{"formula": "Pnma LaAsTe(101) on C2/m BaBiO3(010)", "xc": "r2SCAN+rVV10 with HSE06 band edges", "valence band offset of LaAsTe with respect to BaBiO3 [eV]": 0.173, "conduction band offset of LaAsTe with respect to BaBiO3 [eV]": 0.0401}
{"formula": "cubic SrZrO3 (100)/GaSb (100) heterointerface, lattice match 2", "xc": "r2SCAN+rVV10 with HSE06 band edges", "valence band offset of SrZrO3 with respect to GaSb [eV]": -3.15, "conduction band offset of SrZrO3 with respect to GaSb [eV]": 1.08}
{"formula": "AgAlS2 (101)/GaAs (100) heterointerface, lattice match 2", "xc": "r2SCAN+rVV10 with HSE06 band edges", "valence band offset of AgAlS2 with respect to GaAs [eV]": -1.10, "conduction band offset of AgAlS2 with respect to GaAs [eV]": 0.788}
{"formula": "YSF (10-10)/Si (110) heterointerface", "xc": "r2SCAN+rVV10 with HSE06 band edges", "valence band offset of YSF with respect to Si [eV]": -2.33, "conduction band offset of YSF with respect to Si [eV]": 0.0851}
{"formula": "Sr3P4 (100)/MoSe2 (0001) heterointerface", "xc": "r2SCAN+rVV10 with HSE06 band edges", "valence band offset of Sr3P4 with respect to MoSe2 [eV]": 0.207, "conduction band offset of Sr3P4 with respect to MoSe2 [eV]": 0.307}
{"formula": "BaSnO3 (100)/Rb2P3 (111) heterointerface", "xc": "r2SCAN+rVV10 with HSE06 band edges", "valence band offset of BaSnO3 with respect to Rb2P3 [eV]": -2.38, "conduction band offset of BaSnO3 with respect to Rb2P3 [eV]": -1.15}
{"formula": "P21/c Sr2B2O5(001) on F-43m GaP(110)", "xc": "r2SCAN+rVV10 with HSE06 band edges", "valence band offset of Sr2B2O5 with respect to GaP [eV]": -3.89, "conduction band offset of Sr2B2O5 with respect to GaP [eV]": 0.0700}
{"formula": "Ba2ZnBi2 (110)/Sb2Te2Se (0001) heterointerface", "xc": "r2SCAN+rVV10 with HSE06 band edges", "valence band offset of Ba2ZnBi2 with respect to Sb2Te2Se [eV]": 1.01, "conduction band offset of Ba2ZnBi2 with respect to Sb2Te2Se [eV]": 0.835}
{"formula": "SrGeO3 (10-1)/SrSiO3 (10-1) heterointerface", "xc": "r2SCAN+rVV10 with HSE06 band edges", "valence band offset of SrGeO3 with respect to SrSiO3 [eV]": 0.103, "conduction band offset of SrGeO3 with respect to SrSiO3 [eV]": -1.09}
{"formula": "Fm-3m KI(100) on P-3m1 CaZn2As2(0001)", "xc": "r2SCAN+rVV10 with HSE06 band edges", "valence band offset of KI with respect to CaZn2As2 [eV]": -2.35, "conduction band offset of KI with respect to CaZn2As2 [eV]": 1.15}
{"formula": "P63mc ZnO(10-10) on I41/a CaMoO4(101)", "xc": "r2SCAN+rVV10 with HSE06 band edges", "valence band offset of ZnO with respect to CaMoO4 [eV]": 1.22, "conduction band offset of ZnO with respect to CaMoO4 [eV]": -1.08}
{"formula": "BaSb2O6 (10-12)/CuScO2 (11-20) heterointerface", "xc": "r2SCAN+rVV10 with HSE06 band edges", "valence band offset of BaSb2O6 with respect to CuScO2 [eV]": -3.09, "conduction band offset of BaSb2O6 with respect to CuScO2 [eV]": -1.88}
{"formula": "ZnO (10-10)/GdVO4 (110) heterointerface", "xc": "r2SCAN+rVV10 with HSE06 band edges", "remark": "4f levels left out", "valence band offset of ZnO with respect to GdVO4 [eV]": 0.852, "conduction band offset of ZnO with respect to GdVO4 [eV]": -1.09}
{"formula": "CaMg2As2 (0001)/Rb2CaH4 (001) heterointerface", "xc": "r2SCAN+rVV10 with HSE06 band edges", "valence band offset of CaMg2As2 with respect to Rb2CaH4 [eV]": 2.51, "conduction band offset of CaMg2As2 with respect to Rb2CaH4 [eV]": -0.0728}
{"formula": "Gd3GaO6 (110)/MgSiN2 (010) heterointerface", "xc": "r2SCAN+rVV10 with HSE06 band edges", "remark": "4f levels left out", "valence band offset of Gd3GaO6 with respect to MgSiN2 [eV]": -0.774, "conduction band offset of Gd3GaO6 with respect to MgSiN2 [eV]": -1.04}
{"formula": "P63/mmc MoTe2(0001) on Fm-3m HfO2(111), fit 2", "xc": "r2SCAN+rVV10 with HSE06 band edges", "valence band offset of MoTe2 with respect to HfO2 [eV]": 2.77, "conduction band offset of MoTe2 with respect to HfO2 [eV]": -1.45}
{"formula": "RbAgO (110)/Sb2S3 (101) heterointerface", "xc": "r2SCAN+rVV10 with HSE06 band edges", "valence band offset of RbAgO with respect to Sb2S3 [eV]": 0.685, "conduction band offset of RbAgO with respect to Sb2S3 [eV]": 1.78}
{"formula": "La3TaO7 (110)/rhombohedral InSe (0001) heterointerface", "xc": "r2SCAN+rVV10 with HSE06 band edges", "valence band offset of La3TaO7 with respect to InSe [eV]": 0.190, "conduction band offset of La3TaO7 with respect to InSe [eV]": 3.99}
{"formula": "InGaSb2 (100) [zincblende (110)]/CuInS2 (110) heterointerface", "xc": "r2SCAN+rVV10 with HSE06 band edges", "valence band offset of InGaSb2 with respect to CuInS2 [eV]": 1.02, "conduction band offset of InGaSb2 with respect to CuInS2 [eV]": -0.0597}
{"formula": "CuBSe2 (101)/Si (110) heterointerface, lattice match 3", "xc": "r2SCAN+rVV10 with HSE06 band edges", "valence band offset of CuBSe2 with respect to Si [eV]": -0.217, "conduction band offset of CuBSe2 with respect to Si [eV]": 1.01}
{"formula": "I4/mmm SnF4(001) on P63/mmc WSe2(0001)", "xc": "r2SCAN+rVV10 with HSE06 band edges", "valence band offset of SnF4 with respect to WSe2 [eV]": -5.78, "conduction band offset of SnF4 with respect to WSe2 [eV]": -1.65}
{"formula": "F-43m ZnSe(110) on P63/mmc CuScO2(11-20), fit 3", "xc": "r2SCAN+rVV10 with HSE06 band edges", "valence band offset of ZnSe with respect to CuScO2 [eV]": 0.265, "conduction band offset of ZnSe with respect to CuScO2 [eV]": -1.05}
{"formula": "BeTe (110)/RuAs2 (001) heterointerface, lattice match 2", "xc": "r2SCAN+rVV10 with HSE06 band edges", "valence band offset of BeTe with respect to RuAs2 [eV]": -0.148, "conduction band offset of BeTe with respect to RuAs2 [eV]": 1.24}
{"formula": "Se (10-10)/SnO2 (100) heterointerface", "xc": "r2SCAN+rVV10 with HSE06 band edges", "valence band offset of Se with respect to SnO2 [eV]": 2.87, "conduction band offset of Se with respect to SnO2 [eV]": 1.59}